Computed values

* H-covered Si(111), reaction Si(SiH3)4(g) + H* → Si(SiH3)3* + SiH4(g) (exchange with a surface group; the two bonds swap partners) at a surface Si atom, 1.15 nm² cell: HSE06-D3(BJ)//r²SCAN+rVV10 with a ωB97M-V cluster correction (remark: not checked against measurements) reactant adsorption energy (negative if bound) -0.50 eV, net reaction energy including product desorption, from separated reactants to separated products -0.64 eV, ΔE_rxn from the separated reactants to the adsorbed products, prior to desorption -0.81 eV, ΔE_des of the gaseous product 0.17 eV
* (110) surface of diamond covered with hydrogen except at the reaction site, reaction H(g) + CH3* → CH4(g) (abstraction by a radical) at a surface C atom, a neighbouring C bears H, 1.07 nm² cell: r²SCAN+rVV10 (remark: not checked against measurements) reactant adsorption energy (negative if bound) -0.03 eV, net reaction energy including product desorption, from separated reactants to separated products -1.98 eV, ΔE_rxn from the separated reactants to the adsorbed products, prior to desorption -2.13 eV, ΔE_des of the gaseous product 0.15 eV
* amorphous SiO2 containing 1.4 free OH per nm², ligand transfer O* + COCl2 → O-COCl* + Cl*, which hands Cl to a top Si atom (originally bonded to 4 O), 1.45 nm² cell: ωB97M-V//r²SCAN+rVV10 with a CCSD(T) cluster correction (remark: not checked against measurements; one patch of a glass that a learned potential made; the site is in a strained three-membered ring; the surface is metastable, as it has a lower form) reactant adsorption energy before reaction (negative means binding) -0.58 eV, reaction energy with the separated reactants as the zero of energy -1.44 eV
* hydroxylated m-ZrO2(001) with 7.5 bridging OH per nm², reaction O-H* + WF6 → O-WF5* + HF (first ligand exchange), 1.07 nm² cell: r²SCAN+rVV10 (remark: not checked against measurements) E_ads before reaction (negative = bound) -1.58 eV, reaction energy after byproduct desorption, relative to the separated reactants -1.30 eV, energy of the adsorbed products relative to the separated reactants, prior to desorption -2.07 eV, energy required to desorb the gaseous product 0.77 eV
* hydroxylated monoclinic HfO2(-111), with 2.3 terminal OH and 2.3 bridging OH per nm², reaction O-H* + Si2H6 → O-SiH3* + SiH4 (first ligand exchange), 1.31 nm² cell: HSE06-D3(BJ)//r²SCAN+rVV10 (remark: not checked against measurements) E_ads before reaction (negative = bound) -0.87 eV, reaction energy after byproduct desorption, relative to the separated reactants -1.21 eV, reaction energy ΔE at the best site sampled, with reactants and products at infinite separation -1.42 eV, energy of the adsorbed products relative to the separated reactants, prior to desorption -1.73 eV, energy required to desorb the gaseous product 0.52 eV
* H-passivated Ge(100)-(2×1), each dimer atom bonded to one H, reaction Ge-H* + Ti(OiPr)4 → Ge-OiPr* + TiH(OiPr)3 (ligand's swap with surface hydrogen), 1.28 nm² cell: ωB97M-V//r²SCAN+rVV10 (remark: not checked against measurements) reactant adsorption energy (negative if bound) -0.93 eV, net reaction energy including product desorption, from separated reactants to separated products 1.23 eV, overall reaction energy at the best site found, separated reactants to separated products 1.09 eV, ΔE_rxn from the separated reactants to the adsorbed products, prior to desorption 0.12 eV, ΔE_des of the gaseous product 1.11 eV
* bare GaAs(001)-c(4×4)α, reaction GaCl3(g) → GaCl2* + Cl* (dissociative adsorption; GaCl2 goes to the As atom and Cl to the Ga atom) at the two atoms of one dimer (bare Ga and bare As), the dimer is the middle one of its block, 1.28 nm² cell: RPBE//r²SCAN+rVV10 (remark: not checked against measurements) reactant adsorption energy (negative if bound) -0.33 eV, reaction energy with the separated reactants as the zero of energy, to the product -0.12 eV
* β-Si3N4(0001) terminated with 6.0 NH2 and 6.0 NH groups per nm², reaction N-ZrCl(NH2)2* + NH3 → N-Zr(NH2)3* + HCl (co-reactant's ligand exchange; following N-H* + ZrCl4 → N-ZrCl3* + HCl and then N-ZrCl3* + NH3 → N-ZrCl2(NH2)* + HCl and then N-ZrCl2(NH2)* + NH3 → N-ZrCl(NH2)2* + HCl; the grafted Zr is bonded to one N and three NH2 of the surface), 1.50 nm² cell: HSE06-D3(BJ)//r²SCAN+rVV10 (remark: not checked against measurements) E_ads before reaction (negative = bound) -0.49 eV, reaction energy after byproduct desorption, relative to the separated reactants 1.74 eV, reaction energy ΔE at the best site sampled, with reactants and products at infinite separation 1.68 eV, energy of the adsorbed products relative to the separated reactants, prior to desorption -0.21 eV, energy required to desorb the gaseous product 1.94 eV
* fluorinated α-Al2O3(0001) with 10.2 F/nm², ligand transfer F* + CCl4 → Cl* + CFCl3, which hands Cl to a top Al atom (originally bonded to 2 O and 2 F), 1.37 nm² cell: ωB97M-V//r²SCAN+rVV10 (remark: not checked against measurements; the starting site has a lower form) reactant adsorption energy before reaction (negative means binding) -0.42 eV, reaction energy ΔE = E(separated products) − E(separated reactants) -0.04 eV, ΔE_rxn (separated reactants → adsorbed products, before desorption) -0.40 eV, energy change on desorption of the gaseous product 0.36 eV
* pristine InP(110) surface, etch step XeF2(g) → 2 F (each on 1 In) + Xe (near the surface, with no covalent bond to it) (XeF2 breaking its Xe-F bond), 1.47 nm² cell: r²SCAN+rVV10 (remark: not checked against measurements) reactant adsorption energy before reaction (negative means binding) -0.71 eV, reaction energy with the separated reactants as the zero of energy -3.82 eV
* Si0.5Ge0.5(100)-(2×1), with one Cl on each dimer atom, etch step H(g) → H (on the site's neighbour Ge), with the surface's Si-Ge parted (the first reaction of H• near the Si-Ge back bond of (*Ge)2SiCl2; once the site has reacted with 1 Cl2), near the site: one Ge that starts bonded to Si at 2.37, Si at 2.39, Si at 2.42 and Ge at 2.47 Å, 1.22 nm² cell: HSE06-D3(BJ)//r²SCAN+rVV10 with a ωB97M-V cluster correction (remark: not checked against measurements; includes the strain of a crowded layer; one random arrangement of the alloy) E_ads of the reactant (negative if bound) 0.00 eV, product energy minus the sum of the isolated reactant energies -1.03 eV
* rutile-phase TiO2(110) without adsorbates, reaction SiH3(NiPr2) → SiH3* + NiPr2* (dissociative adsorption), 1.15 nm² cell: HSE06-D3(BJ)//r²SCAN+rVV10 (remark: not checked against measurements; sensitive to the slab's thickness) reactant adsorption energy (negative if bound) -1.23 eV, reaction energy with the separated reactants as the zero of energy, to the product -1.87 eV, reaction energy relative to the separated reactants, product at the best site found -2.08 eV
* otherwise H-terminated GaN(0001), reaction Zn(C2H5)2(g) + NH2* → NH(ZnC2H5)* + C2H6(g) (exchange with a surface group; the two bonds swap partners) at a surface Ga atom, H on three top atoms in four, a neighbouring Ga bears H, 1.05 nm² cell: ωB97M-V//r²SCAN+rVV10 (remark: not checked against measurements; the surface rearranged as it relaxed) reactant adsorption energy (negative if bound) -0.80 eV, net reaction energy including product desorption, from separated reactants to separated products -0.68 eV, ΔE_rxn from the separated reactants to the adsorbed products, prior to desorption -1.25 eV, ΔE_des of the gaseous product 0.57 eV